First-principles data

compound  case  method  remark  result
N on O's site in amorphous InGaZnO4 (cooled at 3 K/ps)  at an O site originally bonded to Ga at 1.85 Å, Zn at 1.96 Å, In at 2.16 Å, In at 2.38 Å, Fermi level at the conduction band minimum, against ½N2 and ½O2  HSE06  a learned potential made the glass; not checked against measurements, and a related check on crystals missed; one site in one model  formation energy at charge +1 5.87 eV; formation energy at charge -1 3.30 eV
gaseous AlH2(NMe3)  name: dihydrido(trimethylamine)aluminium  binary-encounter-Bethe (BEB) theory on Hartree-Fock orbitals with an ωB97M-V threshold  not checked against measurements  electron-impact total ionization cross section (TICS) at 50 eV 14.2 Å²; electron-impact total ionization cross section (TICS) at 70 eV 14.6 Å²; electron-impact total ionization cross section (TICS) at 100 eV 13.9 Å²; electron-impact total ionization cross section (TICS) at 200 eV 10.7 Å²; electron-impact total ionization cross section (TICS) at 500 eV 6.12 Å²; electron-impact total ionization cross section (TICS) at 1000 eV 3.68 Å²
clean Ru(0001)  dichlorodimethylsilane adsorbed, cell footprint 1.01 nm², gas pressure set to 10 Pa  transition-state theory on rev-vdW-DF2//r²SCAN+rVV10  this method missed its lab check on desorption  log10 of the equilibrium fractional coverage by the intact molecule at 250 °C, ignoring reactions -6.4
PCl2⁺ + SH + 2e⁻ channel in electron ionization of gas-phase PCl2(SH)  -  ωB97M-V//ωB97X-D3(BJ)  not checked against measurements  E_th (thermochemical, 0 K) 11.16 eV